Compound  Space group  Case  Theory  Result
Ag2In2TeS3  C2, monoclinic  -  HSE06+D3  net magnetization 0.00 μB/atom
ZrV26(310) slab  Im-3m, cubic  -  r2SCAN meta-GGA  work function 3.73 eV
TbNiB(001) slab  P4/nmm, tetragonal  -  r2SCAN meta-GGA  work function 3.32 eV
Mo8TcSb  Cmcm, orthorhombic  spin-restricted  r2SCAN+rVV10  ΔEf 0.00 eV/atom
Cu3PS4  I-42m, tetragonal  -  r2SCAN+rVV10  G-modulus 37 GPa; modulus of elasticity 99 GPa
NaDyO2  I41/amd  -  r2SCANh  ΔEf -3.08 eV/atom
Na8Bi3Nb4SbO24  R3, rhombohedral  -  r2SCAN meta-GGA  bulk modulus B0 76 GPa
WPt2  Immm  (101) surface  learned potential, on a structure that it relaxed and DFT didn't  MLIP adsorption energy of H (MLIP-relaxed structure, no DFT relaxation) -0.51 eV
BaLa2Sc2Si2S  P4/mmm  -  r2SCAN meta-GGA  maximum atomic magnetic moment μ_max 0.27 μB; saturation magnetization 0.10 T; magnitude of the spin polarization at the Fermi level 76 %
K2LaTh5O11N  Cm, monoclinic  -  HSE06 hybrid DFT  theoretical energy gap 3.93 eV
Be3TeSe2  Imm2, orthorhombic  -  r2SCAN+rVV10  ΔEf -0.75 eV/atom
Si2OSe3  P-4n2  -  r2SCAN meta-GGA  bulk modulus B0 17 GPa
Hf3Nb2Sb3  P4/nmm, tetragonal  -  r2SCAN meta-GGA  G-modulus 36 GPa; modulus of elasticity 98 GPa
NaAlS2  R-3m  (10-14) surface  r2SCAN meta-GGA  γ_surf 0.33 J/m2
Ta2OsAu(001) slab  P4/nmm, tetragonal  -  r2SCAN meta-GGA  work function 4.23 eV
ErPd3Ge2  C2/m, monoclinic  -  r2SCAN meta-GGA  bulk modulus B0 139 GPa